* SI2O6 (C2/c): r2SCAN+rVV10 mass density 4.44 g/cc, energy relative to the most stable decomposition products -23 meV/atom, cohesive energy per atom 3.28 eV/atom
* Ni2In-type SrF2 (#194): HSE06 hybrid DFT calculated energy band gap 8.16 eV